[r2SCAN] SnLi2K2Te4 (Fmm2), +1.2% biaxial strain in the (001) plane: energy relative to the unstrained cell = 1.209 meV/atom, mean in-plane stress, positive in tension = 0.491 GPa
[LDA] ordered Hf0.5Ti1.5SiC3 (P3m1), -1.5% biaxial strain in the (0001) plane: energy relative to the unstrained cell = 6.100 meV/atom, mean in-plane stress, positive in tension = -5.322 GPa
[BLYP] LiScNiSi (F-43m), +2.4% biaxial strain in the (001) plane: energy relative to the unstrained cell = 8.406 meV/atom, mean in-plane stress, positive in tension = 3.945 GPa
[r2SCAN] NbScSr2O6 (C2/m), +1.2% shear strain between [001] and [010]: energy relative to the unstrained cell = 0.201 meV/atom, shear stress = 0.422 GPa